Calculated properties

Within DFT (r2SCAN), Sc3Ni2Ga7 in Cmmm is found to have a Sc 3d PDOS at E_F (states/eV/Sc atom) of 0.71, a Ni 3d PDOS at E_F (states/eV/Ni atom) of 0.47, a Ga 4s PDOS at E_F (states/eV/Ga atom) of 0.029 and a Ga 4p PDOS at E_F (states/eV/Ga atom) of 0.27. Within DFT (r2SCAN), Hf2Ga2Al3 in C2/m is found to have a Hf 5d PDOS at E_F (states/eV/Hf atom) of 0.49, a Ga 4s PDOS at E_F (states/eV/Ga atom) of 0.009, a Ga 4p PDOS at E_F (states/eV/Ga atom) of 0.15 and an Al 3p PDOS at E_F (states/eV/Al atom) of 0.11. RbPtGe2 in Cmcm was studied in DFT (r2SCAN), where its Pt 5d PDOS at E_F (states/eV/Pt atom) equals 0.26, its Ge 4s PDOS at E_F (states/eV/Ge atom) equals 0.044 and its Ge 4p PDOS at E_F (states/eV/Ge atom) equals 0.51. Within DFT (r2SCAN), V2Ni9As in P4/mmm is found to have a V 3d PDOS at E_F (states/eV/V atom) of 1.68, a Ni 3d PDOS at E_F (states/eV/Ni atom) of 0.56, an As 4s PDOS at E_F (states/eV/As atom) of 0.034 and an As 4p PDOS at E_F (states/eV/As atom) of 0.58. Within DFT (r2SCAN), Ir2MoSi in P4/mmm is found to have an Ir 5d PDOS at E_F (states/eV/Ir atom) of 0.17, a Mo 4d PDOS at E_F (states/eV/Mo atom) of 0.45 and a Si 3p PDOS at E_F (states/eV/Si atom) of 0.050. Within DFT (r2SCAN), CsTc(PO4)2 in R-3 is found to have a Tc 4d PDOS at E_F (states/eV/Tc atom) of 0.95, a P 3p PDOS at E_F (states/eV/P atom) of 0.007 and an O 2p PDOS at E_F (states/eV/O atom) of 0.12. Cr4MnAl in P4/mmm was studied in DFT (r2SCAN), where its Cr 3d PDOS at E_F (states/eV/Cr atom) equals 0.45, its Mn 3d PDOS at E_F (states/eV/Mn atom) equals 0.36 and its Al 3p PDOS at E_F (states/eV/Al atom) equals 0.070. Within DFT (r2SCAN), AlTi4S8 in R-3m is found to have an Al 3p PDOS at E_F (states/eV/Al atom) of 0.016, a Ti 3d PDOS at E_F (states/eV/Ti atom) of 0.78 and a S 3p PDOS at E_F (states/eV/S atom) of 0.058. Cu4AuZn5 in P4/mmm was studied in DFT (r2SCAN), where its Cu 3d PDOS at E_F (states/eV/Cu atom) equals 0.067, its Au 5d PDOS at E_F (states/eV/Au atom) equals 0.061 and its Zn 3d PDOS at E_F (states/eV/Zn atom) equals 0.006. Within DFT (r2SCAN), Ti2MnPdSb2 in R3m is found to have a Ti 3d PDOS at E_F (states/eV/Ti atom) of 0.57, a Mn 3d PDOS at E_F (states/eV/Mn atom) of 0.66, a Pd 4d PDOS at E_F (states/eV/Pd atom) of 0.060, a Sb 5s PDOS at E_F (states/eV/Sb atom) of 0.003 and a Sb 5p PDOS at E_F (states/eV/Sb atom) of 0.065. MnCo3Zn2 in Cmmm was studied in DFT (r2SCAN), where its Mn 3d PDOS at E_F (states/eV/Mn atom) equals 0.38, its Co 3d PDOS at E_F (states/eV/Co atom) equals 0.95 and its Zn 3d PDOS at E_F (states/eV/Zn atom) equals 0.023. Within DFT (r2SCAN), Mg3Ru2RhSn3 in P-62m is found to have a Ru 4d PDOS at E_F (states/eV/Ru atom) of 0.85, a Rh 4d PDOS at E_F (states/eV/Rh atom) of 0.43, a Sn 5s PDOS at E_F (states/eV/Sn atom) of 0.066 and a Sn 5p PDOS at E_F (states/eV/Sn atom) of 0.43.